compound, method, result
gaseous Mo(OH)2F4, ωB97X-D3(BJ), μ 2.23 D
gaseous La(iBu)3, PBE0-D3(BJ), "μ 1.11 D; E_HOMO -5.49 eV; calculated HOMO/LUMO gap, ΔEH-L 4.67 eV; zero point energy 935.1 kJ mol⁻¹; standard molar entropy at 298 K 601 J/(mol K); ω of the strongest IR band (harmonic) 2544 1/cm"